Compound  Symmetry  Theory  Result
W2Ni6Ru  C2/m  r2SCAN meta-GGA  CIE 1976 lightness 84; CIE a* -1; CIELAB b* 1; chroma C* 1
MgIn(BO3)2  R-3  r2SCAN meta-GGA  site-averaged O spin moment (incl. induced contributions) 0.17 μ_B
Ca2Rh2Bi  C2/c  r2SCAN meta-GGA  DOS at EF with SOC 0.32 per eV per atom
Rb2CeCu2Se4  C2/m  r²SCAN+rVV10  average electron effective mass 22.00 m_0